Computed values

PBE+SOC gives tetragonal YScAs<sub>2</sub>(110) (space group P4/mmm, no. 123) (thickness t = 8.4 Å) (remark: doubtful) an average DOS within approximately ±0.2 eV of the Fermi level of 0.092 states/eV per atom.
DFT-PBE gives MnP-type PdGe(100) (space group Pnma, no. 62) (thickness t = 8.8 Å) an average DOS within approximately ±0.2 eV of the Fermi level of 0.348 states/eV per atom.
DFT (LDA) predicts that ZrTi2N3 (space group Immm) has an average DOS within approximately ±0.2 eV of the Fermi level of 0.418 states/eV per atom.
PW91 gives tetragonal HfTiC<sub>2</sub>(110) (space group P4/mmm, no. 123) (thickness t = 6.7 Å) an average DOS within approximately ±0.2 eV of the Fermi level of 0.210 states/eV per atom.
DFT (LDA) predicts that the (100) surface of Pd5Cu2 (space group C2/m) (16.4 Å film) has an average DOS within approximately ±0.2 eV of the Fermi level of 1.173 states/eV per atom.
DFT-PBEsol gives orthorhombic PdSn<sub>4</sub>(001) (space group Ccce, no. 68) (thickness t = 9.8 Å) an average DOS within approximately ±0.2 eV of the Fermi level of 0.642 states/eV per atom.
WC gives dhcp Co(0001) (thickness t = 13.9 Å) an average DOS within approximately ±0.2 eV of the Fermi level of 0.870 states/eV per atom, a DOS spin polarization near E<sub>F</sub> of -62.46 % and a max. atomic spin moment m<sub>s</sub> of 1.719 Bohr magnetons.
DFT-r2SCAN predicts that tetragonal Hf<sub>2</sub>Si(101) (space group I4/mcm, no. 140) (thickness t = 10.0 Å) has an average DOS within approximately ±0.2 eV of the Fermi level of 0.531 states/eV per atom.
PBE+D3(BJ) gives monoclinic TaWSe<sub>4</sub> (space group Cm, no. 8) an average DOS within approximately ±0.2 eV of the Fermi level of 0.490 states/eV per atom.
DFT-r2SCAN predicts that rock-salt HfN has an average DOS within approximately ±0.2 eV of the Fermi level of 0.302 states/eV per atom and an average electron speed at the Fermi level of 10.99 10⁵ m/s.
rSCAN predicts that a sheet of 1T-TiSe2 (space group P-3m1) (2 layers) has an average DOS within approximately ±0.2 eV of the Fermi level of 0.228 states/eV per atom.
WC gives the (110) surface of Nb2RhGa (space group Pmmm) (4.6 Å film) an average DOS within approximately ±0.2 eV of the Fermi level of 1.141 states/eV per atom.
rev-vdW-DF2 predicts that an atomically thin sheet of rhombohedral TiSn<sub>2</sub>Se<sub>6</sub> (space group R-3, no. 148) (2-layer) (remark: doubtful: the cells may differ in a second way, such as a distortion that only some of them made, so their differences needn't come from the stated change) has an average DOS within approximately ±0.2 eV of the Fermi level of 0.292 states/eV per atom.
DFT-r2SCAN gives tetragonal CsFe<sub>2</sub>As<sub>2</sub> (space group I4/mmm, no. 139) an average DOS within approximately ±0.2 eV of the Fermi level of 0.538 states/eV per atom, a DOS spin polarization near E<sub>F</sub> of -8.67 % and a max. atomic spin moment m<sub>s</sub> of 1.496 Bohr magnetons.
r2SCAN+SOC gives a (100)-oriented film of Pd<sub>2</sub>GaSb (~7 Å thick, indexed on the ordered crystal's axes, outermost Sb replaced by Bi) an average DOS within approximately ±0.2 eV of the Fermi level of 0.406 states/eV per atom.
DFT-PBEsol gives tetragonal YNbPd (space group I4mm, no. 107) an average DOS within approximately ±0.2 eV of the Fermi level of 0.904 states/eV per atom, an average electron speed at the Fermi level of 2.583 10⁵ m/s, a VRH shear modulus G of 36.10 GPa, an isotropic Young's modulus in the Voigt–Reuss–Hill (VRH) scheme of 95.48 GPa, an elastic stiffness c11 of 126.4 GPa and an elastic stiffness c12 of 60.33 GPa.
r2SCAN+rVV10 predicts that monoclinic Ag<sub>2</sub>Ni<sub>3</sub>Sn<sub>2</sub>(010) (space group Cm, no. 8) (thickness t = 8.0 Å) has an average DOS within approximately ±0.2 eV of the Fermi level of 0.585 states/eV per atom.
r2SCAN+D3(BJ) gives monoclinic GaAl<sub>2</sub>(100) (space group C2/m, no. 12) (thickness t = 14.0 Å) (remark: doubtful) an average DOS within approximately ±0.2 eV of the Fermi level of 0.353 states/eV per atom.
revPBE gives a (110)-oriented film of SrCaPBr (~9 Å thick, indexed on the ordered crystal's axes, outermost Ca replaced by Zn) an average DOS within approximately ±0.2 eV of the Fermi level of 0.516 states/eV per atom.
DFT (LDA) gives the (0001) surface of WPb2 (space group P6222) (12.7 Å film) an average DOS within approximately ±0.2 eV of the Fermi level of 0.805 states/eV per atom.
SCAN gives an atomically thin sheet of trigonal NbBiCl (space group P3m1, no. 156) (4-layer) (remark: doubtful: the differences between the cells may be largely numerical noise or rounding) an average DOS within approximately ±0.2 eV of the Fermi level of 0.512 states/eV per atom.
DFT-r2SCAN gives the (100) surface of GeSi2C2Sn (space group I-4m2) (5.3 Å film) an average DOS within approximately ±0.2 eV of the Fermi level of 0.430 states/eV per atom.
DFT-PBEsol gives the (101) surface of Ce2BiO2 (space group I4/mmm) (3.8 Å film) (remark: doubtful) an average DOS within approximately ±0.2 eV of the Fermi level of 2.148 states/eV per atom.
PBE+rVV10L gives trigonal Ti<sub>2</sub>C(11-20) (space group R-3m, no. 166) (thickness t = 6.1 Å) an average DOS within approximately ±0.2 eV of the Fermi level of 1.240 states/eV per atom.